osbornite (titanium(III) nitride); r²SCAN, from the optical spectrum; Drude plasma energy ħω_p 7.85 eV [measured: plasma energy 7 eV]
hexagonal YCuIn (P-62m, No. 189); r²SCAN+rVV10, from the optical spectrum; Drude plasma energy ħω_p 3.74 eV
monoclinic Hf3C2O (C2/m, No. 12), wavelength: 633, thickness: 10; r²SCAN, from the optical spectrum; Drude plasma energy ħω_p 4.60 eV
HfTi4Te10 (C2/m); r²SCAN+rVV10, from the optical spectrum; Drude plasma energy ħω_p 2.35 eV
orthorhombic zirconium cobalt trihydride (Cmcm, No. 63), wavelength: 633, thickness: 10; r²SCAN, from the optical spectrum; Drude plasma energy ħω_p 2.04 eV
monoclinic Fe3Co7 (C2/m, No. 12); r²SCAN, from the optical spectrum; Drude plasma energy ħω_p 7.32 eV
hexagonal Sr2Rh12Sn7 (P-6, No. 174); r²SCAN, from the optical spectrum; Drude plasma energy ħω_p 1.77 eV
orthorhombic Mg4In3 (Immm, No. 71); r²SCAN, from the optical spectrum; Drude plasma energy ħω_p 8.23 eV
tetragonal Ba8Ca3Nb5O24 (I4/mmm, No. 139); r²SCAN, from the optical spectrum; Drude plasma energy ħω_p 0.67 eV
hexagonal SrZn5 (P6/mmm, No. 191); r²SCAN, from the optical spectrum; Drude plasma energy ħω_p 6.05 eV
cubic La3InC (Pm-3m, No. 221), wavelength: 555, thickness: 200; PBEsol, from the optical spectrum; Drude plasma energy ħω_p 2.85 eV
cubic InTa3N4 (Pm-3m, No. 221), wavelength: 633, thickness: 10; PBEsol, from the optical spectrum; Drude plasma energy ħω_p 7.77 eV
KMo3S3 (P63/m), wavelength: 633, thickness: 10; r²SCAN+rVV10, from the optical spectrum; Drude plasma energy ħω_p 1.89 eV
hexagonal ScRh6P4 (P-6, No. 174); r²SCAN, from the optical spectrum; Drude plasma energy ħω_p 2.05 eV
orthorhombic Fe5Ga3 (Cmmm, No. 65); r²SCAN, from the optical spectrum; Drude plasma energy ħω_p 5.48 eV
orthorhombic Sr4Nb3O10 (Pbca, No. 61), wavelength: 633, thickness: 10; r²SCAN, from the optical spectrum; Drude plasma energy ħω_p 3.51 eV
hexagonal Hf4SiN3 (P6_3/mmc, No. 194); r²SCAN, from the optical spectrum; Drude plasma energy ħω_p 4.78 eV
orthorhombic NbNi4 (Imma, No. 74); r²SCAN, from the optical spectrum; Drude plasma energy ħω_p 2.35 eV
tetragonal Ba2ScO4 (I4/mmm, No. 139); r²SCAN, from the optical spectrum; Drude plasma energy ħω_p 1.43 eV
La2Te (I4/mmm); r²SCAN+rVV10, from the optical spectrum; Drude plasma energy ħω_p 3.52 eV
tetragonal ZnSiBi2 (P-4m2, No. 115); r²SCAN+rVV10, from the optical spectrum; Drude plasma energy ħω_p 1.80 eV
orthorhombic Sr2Ga3Sn (Fmmm, No. 69); r²SCAN, from the optical spectrum; Drude plasma energy ħω_p 2.25 eV
orthorhombic Hf3As2 (Pnma, No. 62); r²SCAN, from the optical spectrum; Drude plasma energy ħω_p 2.29 eV
cubic CaAcZn2 (Fm-3m, No. 225); r²SCAN, from the optical spectrum; Drude plasma energy ħω_p 4.69 eV